{"compound": "Ca₂Cu₄LaSi₄", "space_group": "Immm", "system": "neutral missing Cu atom (3-fold site), 33-atom simulation cell", "method": "HISS", "DOS near E_F (about ±0.4 eV) [states/eV per atom]": 0.334}
{"compound": "SSe₇Sn₃Ta", "space_group": "Pm", "system": "Bi at the Se position (site 7 of 7), x_Bi = 7.14%", "method": "r2SCAN+D3(BJ)", "lattice parameter a [Å]": 6.233, "unit-cell edge length b [Å]": 3.721, "cell length c [Å]": 13.58, "mean distance between the dopant and its 3 nearest neighbours [Å]": 2.993, "ΔV/V (per-atom volumes) [%]": 2.810}
{"compound": "BiInS₂(010) surface", "space_group": "C2/m", "system": "5.6 Å thick", "method": "DFT (PBEsol)", "valence band maximum below the vacuum level [eV]": 5.16}
{"compound": "Mn2Fe2Co", "space_group": "Fmmm", "system": "(010) surface, 3.9 Å film", "method": "DFT (PBEsol)", "DOS near E_F (about ±0.2 eV) [states/eV per atom]": 1.121, "spin polarization around the Fermi energy [%]": -16.70, "max. atomic spin moment m_s [μB]": 2.502}
{"compound": "ordered ZrIn₀.₅Al₀.₅", "space_group": "I4/mmm", "system": "Fe at the Al position, 1 of 8 replaced", "method": "HSE06 hybrid DFT", "remark": "doubtful", "total spin moment m_s of the cell [μB]": 3.004}
{"compound": "Ge₂MgSc₂(101) surface", "space_group": "P4/mbm", "system": "12.0 Å thick", "method": "DFT (PBEsol)", "WF [eV]": 3.56}
{"compound": "ordered LiIn₀.₅Ga₀.₅S₂", "space_group": "I-4", "method": "SevenNet-0 (machine-learned potential)", "incompressibility [GPa]": 34}
{"compound": "Cl₅Cs₂IrO(001) surface", "space_group": "Cmcm", "system": "17.3 Å thick", "method": "r2SCAN+D3(BJ)", "electron affinity χ [eV]": 5.02}
{"compound": "BiIn₄", "space_group": "C2/m", "method": "r2SCAN meta-GGA", "formation energy [eV atom⁻¹]": 0.03}
{"compound": "Cu₄Pb₇Sn", "space_group": "P-43m", "method": "HISS", "remark": "doubtful", "DOS near E_F (about ±0.4 eV) [states/eV per atom]": 0.517}
{"compound": "ZnP2O4H4", "space_group": "Pmma", "system": "F substituting for O (2-fold site), 1 in 16", "method": "rVV10", "substitution energy [eV]": 2.07}
{"compound": "As₂Sc₃", "space_group": "Pnma", "system": "P at the As position (7-fold site), 1 of 16 replaced", "method": "r2SCAN meta-GGA", "DOS near E_F (about ±0.4 eV) [states/eV per atom]": 0.722}
{"compound": "H₄N₂Sr(001) surface", "space_group": "I4₁/amd", "system": "5.5 Å thick", "method": "r2SCAN meta-GGA", "γ_surf [J/m^2]": 0.41}
{"compound": "scheelite-type O₄ScV", "system": "Na at the Sc position, 1 of 4 replaced", "method": "r2SCAN+D3(BJ)", "total spin moment m_s of the cell [μB]": 2, "max. atomic spin moment m_s [μB]": 0.495}
{"compound": "ordered Ga₀.₅Al₀.₅P(100) surface", "space_group": "C2/m", "system": "19.3 Å thick", "method": "r2SCAN meta-GGA", "valence band maximum below the vacuum level [eV]": 4.88}
{"compound": "PrRh₂Si₂(100) surface", "space_group": "I4/mmm", "system": "4.0 Å thick", "method": "vdW-DF2", "total magnetic moment per atom [μ_B/atom]": 0.50}
{"compound": "Al₂GaN₂P", "space_group": "P3m1", "system": "C at the N position (site 1 of 4), x_C = 25%", "method": "HSE06 hybrid DFT", "DOS near E_F (about ±0.4 eV) [states/eV per atom]": 0.117}
{"compound": "C₄Nb₃W", "space_group": "R-3m", "system": "Mo at the W position, 1 of 4 replaced", "method": "r2SCAN meta-GGA", "lattice parameter a [Å]": 3.148, "cell length c [Å]": 30.79, "mean distance between the dopant and its 6 nearest neighbours [Å]": 2.208, "ΔV/V (per-atom volumes) [%]": 0.003}
{"compound": "BiIn₂O₅", "space_group": "C2/c", "system": "Cl at the O position (next to 2 Bi and 2 In), 1 of 20 replaced", "method": "r2SCAN meta-GGA", "remark": "doubtful: the average over energy may be far from the value at the Fermi level itself, and can even change the other way", "DOS near E_F (about ±0.4 eV) [states/eV per atom]": 0.173}
{"compound": "SnTe₄Y₂", "space_group": "C2/m", "method": "r2SCAN+D3(BJ)-ATM", "remark": "doubtful: it includes the strain energy of another functional's geometry", "formation energy [eV atom⁻¹]": -1.25}
{"compound": "MgTi₂Zr₃(110) surface", "space_group": "P4/mmm", "system": "6.4 Å thick", "method": "SevenNet-l3i5 (machine-learned potential)", "γ_surf [J/m^2]": 1.03}
{"compound": "In3Ga2As4Sb", "space_group": "R3m", "system": "(11-20) surface, 8.5 Å film", "method": "HSE06 hybrid DFT", "calculated lowest direct band-gap energy E_dir [eV]": 1.523}
{"compound": "ordered Cd₀.₂Hg₀.₈S₀.₂Te₀.₈(100) surface", "space_group": "Imm2", "system": "4.5 Å thick", "method": "PET-OMat-S (machine-learned potential)", "γ_surf [J/m^2]": 0.09}
{"compound": "Li2CeN2", "space_group": "P-3m1", "system": "C substituting for N, 1 in 12", "method": "HSE06 hybrid DFT", "calculated widest gap in the density of states around E_F [eV]": 1.435, "calculated gap between the highest occupied and lowest unoccupied levels [eV]": 0.825, "total spin moment m_s of the cell [μB]": 1, "max. atomic spin moment m_s [μB]": 0.319}